First-principles data

Formula, Case, Functional, Remark, "Vertical PL energy, valence band hole captured by the defect at q = 0 [eV]", Vertical photoionisation energy for hole release from charge state +1 [eV]
baddeleyite-type HfO2, "rhenium-for-hafnium substitution, total magnetic moment 2 μB for q = +1 and 3 μB for q = 0", HISS, a lower electronic state was found; the host also self-traps holes; such values missed their lab check, 1.79, 5.15